Computed values

GFN1-xTB (tight binding) gives rock-salt PbSe (Fm-3m) (started as rocksalt) a ΔE relative to Cmcm of 12.32 meV/atom. PBEsol gives tetragonal SrHfO3 (I4/mcm) a ΔE relative to Cmcm of 1.19 meV/atom. PBE+U predicts that NaV2O5 (Pmmn) (started as Pmmn) (remark: doubtful: it includes the strain energy of another functional's geometry) has a ΔE relative to Cmcm of -16.71 meV/atom. Tersoff (force field) predicts that high quartz (silica) has a ΔE relative to Cmcm of -65.98 meV/atom. rSCAN predicts that SRO (No. 140) (remark: doubtful: it includes the strain energy of another functional's geometry) has a ΔE relative to Cmcm of -83.49 meV/atom. PBEsol gives galena (lead sulfide) (No. 225) (remark: doubtful: it includes the strain energy of another functional's geometry) a ΔE relative to Cmcm of -33.61 meV/atom. MACE-MPA-0+D3(BJ) (machine-learned potential) predicts that rhombohedral LaAlO3 (R-3c) has a ΔE relative to Cmcm of -66.62 meV/atom. MACE-MPA-0 (machine-learned potential) predicts that calcium monosilicide (No. 216) has a ΔE relative to Cmcm of 1241 meV/atom. SevenNet-l3i5+D3(BJ) (machine-learned potential) gives sodium hydroxide (No. 57) a ΔE relative to Cmcm of -5.83 meV/atom. TPSS gives LiNbO3-type lithium tantalate (remark: doubtful: it includes the strain energy of another functional's geometry) a ΔE relative to Cmcm of -177.2 meV/atom. MACE-MPA-0 (machine-learned potential) predicts that silver niobate (No. 127) has a ΔE relative to Cmcm of 4.15 meV/atom. rigid-ion Morse (force field) gives cubic strontium zirconate a ΔE relative to Cmcm of 18.29 meV/atom. PET-OMat-S (machine-learned potential) predicts that ZrSi2 (I4/mmm) has a ΔE relative to Cmcm of 246.5 meV/atom. r²SCAN gives HCrO2 (Pnma) (remark: doubtful) a ΔE relative to Cmcm of -38.97 meV/atom. r²SCAN+rVV10 predicts that gold dioxide (No. 227) (remark: doubtful: it includes the strain energy of another functional's geometry) has a ΔE relative to Cmcm of 124.3 meV/atom. PBE predicts that strontium plumbate (No. 140) has a ΔE relative to Cmcm of 21.80 meV/atom.